DFT results

LDA predicts that a two-dimensional structure of nickel phosphorus trisulfide (both in-plane lattice constants changed by +3%) (remark: doubtful) has a workfunction of 5.36 eV.

PET-OMat-S (machine-learned potential) predicts that ordered Ge0.5Si0.5O2 (space group P2_1) has an average volume per atom of 15.5 Å³/atom.

r2SCAN gives PtCu3Al6 (space group Pm) a D(E) averaged from about 0.2 eV below to about 0.2 eV above EF of 0.246 states/eV per atom.

PBE gives SnSi2CGe2 (space group P3m1) a formation energy of 0.55 eV atom⁻¹.

SevenNet-0 (machine-learned potential) predicts that Al3BSb2As2 (space group Pmm2) has a formation energy of -0.09 eV atom⁻¹.

SevenNet-l3i5 (machine-learned potential) gives FeCoPdNi (space group Pmmm) ([010] axis strained by +3%, remaining dimensions unchanged) a strain energy of 6.294 meV/atom and a uniaxial normal stress (compression negative) of 5.279 GPa.

PBEsol predicts that CsN3 (space group P4/mmm) has a frequency of the lowest Γ-point optical mode (negative values denote imaginary frequencies) of 94.72 1/cm, a mean clamped-ion dielectric constant of 2.713, a zero-frequency electronic refractive index (directional average) of 1.647 and a signed birefringence (nε − nω) of 0.401.

GW (G0W0@PBE) predicts that wurtzite Si0.5Ge0.5 (space group P6_3mc) has a computed minimum vertical band gap of 1.106 eV.